compound & symmetry & method & result \\
\hline
RaAs$_2$O$_6$ & P-31m & PET-MAD-S 1.6 (machine-learned potential) & min. optical phonon freq. at Γ (imag. as negative) 87.76 cm⁻¹ \\
Ag$_2$PdSn & P3m1 & PET-OMat-S (machine-learned potential) & formation energy -0.06 eV atom⁻¹ \\